r²SCAN run on orthorhombic Ca2Au3In4 (space group Pnma, No. 62) finished: interband ε2 (0.5 eV) = 82, interband ε2 (0.75 eV) = 59, interband ε2 (1 eV) = 44, interband ε2 (1.25 eV) = 32, interband ε2 (1.5 eV) = 26, interband ε2 (2 eV) = 21
r²SCAN run on hexagonal DyPt4In4 (space group P63/mmc, No. 194) finished: interband ε2 (0.5 eV) = 54, interband ε2 (0.75 eV) = 37, interband ε2 (1 eV) = 25, interband ε2 (1.25 eV) = 16, interband ε2 (1.5 eV) = 18, interband ε2 (2 eV) = 16
r²SCAN run on orthorhombic PtCu5Zn6 (space group Immm, No. 71) finished: interband ε2 (0.5 eV) = 181, interband ε2 (0.75 eV) = 53, interband ε2 (1 eV) = 22, interband ε2 (1.25 eV) = 11, interband ε2 (1.5 eV) = 6.3, interband ε2 (2 eV) = 3.0
r²SCAN run on bct ErRh4B4 finished: interband ε2 (0.5 eV) = 87, interband ε2 (0.75 eV) = 46, interband ε2 (1 eV) = 25, interband ε2 (1.25 eV) = 22, interband ε2 (1.5 eV) = 26, interband ε2 (2 eV) = 21
r²SCAN run on YNb2B6 (space group P6/mmm) finished: interband ε2 (0.5 eV) = 58, interband ε2 (0.75 eV) = 31, interband ε2 (1 eV) = 23, interband ε2 (1.25 eV) = 18, interband ε2 (1.5 eV) = 17, interband ε2 (2 eV) = 17
r²SCAN run on monoclinic Sc6Sb3As2Se (space group C2/m, No. 12) finished: interband ε2 (3 eV) = 14, interband ε2 (5 eV) = 7.7
r²SCAN run on YRh2PdB (space group P4/mmm) finished: interband ε2 (0.5 eV) = 9.1, interband ε2 (0.75 eV) = 14, interband ε2 (1 eV) = 18, interband ε2 (1.25 eV) = 23, interband ε2 (1.5 eV) = 34, interband ε2 (2 eV) = 33
r²SCAN run on tetragonal Ti2V2Rh (space group I4/mmm, No. 139) finished: interband ε2 (0.5 eV) = 91, interband ε2 (0.75 eV) = 69, interband ε2 (1 eV) = 57, interband ε2 (1.25 eV) = 41, interband ε2 (1.5 eV) = 33, interband ε2 (2 eV) = 25